compound, case, theory, Wiberg bond order from Ga to Cl, Wiberg bond order from Ga to hydroxide, lowest Wiberg bond order from Ga to water, highest Wiberg bond order from Ga to water
aqueous-phase [GaCl2(OH)(H2O)2], "trigonal-bipyramidal geometry, singlet state", ωB97M-V/SMD//B3LYP-D4 with no outer waters, 0.79, 0.69, 0.29, 0.30